Computed values

[HSE06 on r²SCAN geometries] low-density amorphous InGaZnO4 (5.53 g/cm³), O atom (bonded to 2 In and 1 Zn; 3.66 Å from the defect) at an O vacancy (charge +2; the missing O was bonded to 1 Ga and 3 Zn; nearest metals Ga at 2.3 Å, Zn at 2.6 Å, Zn at 3.1 Å, Zn at 3.5 Å and Ga at 3.6 Å) (remark: such values missed their lab check; a learned potential made the glass): ¹⁷O quadrupole coupling C_Q (eQV_zz/h) = 3.11 MHz